Computed values

YbHg2 (space group P6/mmm, No. 191)
functional: GAM
remark: 4f levels left out
calculated E_gap: 0.0 eV

TaNb2Co9 (space group R-3m, No. 166)
functional: r2SCAN
N(E) within ~0.4 eV of EF: 0.878 states/eV per atom
polycrystalline shear modulus in the Voigt-Reuss-Hill approximation: 139.3 GPa
aggregate Young's modulus Y (VRH): 355.5 GPa
C11: 460.7 GPa
C12: 174.3 GPa
C13: 154.0 GPa

Y2InSn2 (space group P4/mbm, No. 127), (100) surface plane, film thickness 15.4 Å
functional: HISS
vacuum work function: 3.4 eV

PtIn5 (space group I4/mcm, No. 140)
functional: PBEsol
remark: doubtful
N(E) within ~0.4 eV of EF: 0.263 states/eV per atom